A gain peak (mostly the Si-H stretch of SiH bonded to three Si) in the infrared difference spectrum (after less before, reacting groups only, field normal to the surface, 20 cm-1 line width) of the step O-H* + HfCl4 → O-HfCl3* + HCl on Si(100)-(2×1) with 0.5 ML OH and 0.5 ML H (one of each on every dimer, OH all on one side of the row) (in-plane cell area of 1.2 nm²) was studied in r²SCAN+rVV10 (remark: the product may have lower forms), where its harmonic vibrational frequency equals 2189 cm^-1.

Within HSE06 at r²SCAN's lattice, Mg at the Si position complexed with Mg at the Si position in 4H-silicon carbide in P63mc (4H polytype, charge -1, C1 but nearly Cs symmetry, local vibrational mode: the 2nd highest of 3, mostly of atoms other than the defect's Mg, in a phonon gap) (remark: its lab check passed, but had no case like this; the ground state's spin is unsure) is found to have a harmonic frequency of 702 cm^-1.

gaseous SI2 (name: sulfur diiodide) was studied in ωB97X-D3(BJ), where its harmonic wavenumber of normal mode 1 of 3 in order of increasing frequency equals 96 cm^-1, its harmonic wavenumber of normal mode 2 of 3 in order of increasing frequency equals 378 cm^-1 and its harmonic wavenumber of normal mode 3 of 3 in order of increasing frequency equals 413 cm^-1.

Within rev-vdW-DF2, the band of the rock of NH2 bonded to Hf and Si (one mode per cell) at the reacting site after the step N-HfCl3* + NH3 → N-HfCl2(NH2)* + HCl (earlier: HfCl4 binds at N-H and loses Cl as HCl) on β-Si3N4(0001) with 6.0 NH2/nm² and 6.0 NH/nm² (in-plane cell area of 1.5 nm²) (remark: such values missed their lab check in r2SCAN+rVV10; the product may have lower forms; less sure, as it couples to atoms that were held) is found to have a harmonic vibrational frequency of 815 cm^-1.

gaseous BBr3⁺ (doublet, cation of: boron tribromide) was studied in ωB97X-D3(BJ), where its harmonic wavenumber of normal mode 1 of 6 in order of increasing frequency equals 139 cm^-1, its harmonic wavenumber of normal mode 2 of 6 in order of increasing frequency equals 154 cm^-1, its harmonic wavenumber of normal mode 3 of 6 in order of increasing frequency equals 297 cm^-1, its harmonic wavenumber of normal mode 4 of 6 in order of increasing frequency equals 329 cm^-1, its harmonic wavenumber of normal mode 5 of 6 in order of increasing frequency equals 619 cm^-1 and its harmonic wavenumber of normal mode 6 of 6 in order of increasing frequency equals 1016 cm^-1.

The band of the C-C stretch of CH bonded to two C and Ru (mixed with the bend of CH bonded to two C and Ru; the 3rd highest in wavenumber of 4 such; one mode per cell) at the reacting site after the step aniline → NHPh* + H* (aniline dissociates at a bond to H) on bare ruthenium (0001) substrate (in-plane cell area of 1.0 nm²) was studied in rev-vdW-DF2 (remark: such values missed their lab check in r2SCAN+rVV10; the product may have lower forms), where its harmonic vibrational frequency equals 965 cm^-1.

gaseous AlO2⁺ (singlet, rearranged, cation of: aluminium dioxide) was studied in ωB97X-D3(BJ) (remark: a ground state's spin is unsure), where its harmonic wavenumber of normal mode 1 of 3 in order of increasing frequency equals 551 cm^-1, its harmonic wavenumber of normal mode 2 of 3 in order of increasing frequency equals 727 cm^-1 and its harmonic wavenumber of normal mode 3 of 3 in order of increasing frequency equals 1203 cm^-1.

The band of the bend of GeH bonded to two Ge and Si (2 modes per cell) at the reacting site before the step Si-H* + Hf(NMe2)4 → Si-Hf(NMe2)3* + HNMe2 on Si0.5Ge0.5(100)-(2×1), with one H on each dimer atom (1.2 nm² cell) was studied in r²SCAN+rVV10 (remark: one random arrangement of the alloy), where its harmonic band position averaged over modes with intensities as weights equals 556 cm^-1 and its harmonic freq. (deuterated, H → D) equals 398 cm^-1.